Simulation summary

BaSbO₂I [Cmcm]
functional: r2SCAN+rVV10
cell volume per atom: 24.2 Å3/atom

Cd₂BeBr₆ (cadmium beryllium bromide) [C2/c]
functional: r2SCAN+rVV10
cell volume per atom: 29.5 Å3/atom

CaPd₂F₈ (calcium palladium fluoride) [C2/m]
functional: r²SCAN
mh* along c: 0.68 m_e
effective hole mass mh along the reciprocal axis a*: 28 m_e
m*h,b: 33 m_e

intermetallic Y₆NiCu₂ [Immm]
functional: r²SCAN
intraband plasma frequency: 1.79 eV
root-mean-square Fermi velocity: 1.86 ×10⁵ m/s
ρ0 × λ: 30.9 ×10⁻¹⁶ Ω m²
minimum plasma energy ħω_p: 1.47 eV
largest principal plasma frequency: 1.98 eV
resistivity–mean free path product along the best axis: 26.9 ×10⁻¹⁶ Ω m²